According to r2SCAN+rVV10, the ligand transfer F* + AlCl(CH3)2 → CH3* + AlFCl(CH3), which hands CH3 to the added Al atom (originally bonded to 5 F; already with 1 CH3 in place of as many F) on α-AlF3(01-12) with one added AlF3 unit (1.92 nm² cell) (remark: the saddle covers only part of the step) has a qTS(F) of the reacting atom (Bader) of -0.92 e and a qTS(C) of the reacting atom (Bader) of -0.74 e.